| Compound | System | Method | Remark | Desorption energy of the gaseous product [eV] |
|---|---|---|---|---|
| α-quartz SiO2(10-10) with 7.6 vicinal silanols per nm² | etch step (*O)2SiF2 + HF(g) + NH3(g) → (*O)SiF3 + *OH + NH3(g) (HF breaking the Si-O back bond, with NH3 as the proton's relay; once the site has reacted with 1 HF), 1.31 nm² cell | HSE06-D3(BJ)//r2SCAN+rVV10 with a ωB97M-V cluster correction | not checked against measurements; a better way to the gas may need less | 0.51 |
| β-Si3N4(0001) with 6.0 NH2 and 6.0 NH per nm² | etch step (*N)2(*NH)SiCl + H2O(g) → (*N)2(*NH)Si(OH) + HCl(g) (H2O replacing Cl), 1.50 nm² cell | RPBE//r2SCAN+rVV10 | not checked against measurements; a better way to the gas may need less | -0.19 |